First-principles data

r2SCAN+U+rVV10 predicts that La2NiReO6 (space group R-3) (remark: the magnetic order is undecided) has a net spin moment of 0.10 μB/atom. r2SCAN+rVV10 gives CsPr2Ag3Te5 (space group Cmcm) a mass per unit volume of 6.45 g/cm³ and an E_compound − E_competing phases of -12 meV per atom. r²SCAN predicts that KAsS2 (space group P212121) has a formation enthalpy of -0.74 eV atom⁻¹. r2SCAN+rVV10 predicts that GdNiSi2 (space group Cmcm) has a formation enthalpy of -0.87 eV atom⁻¹.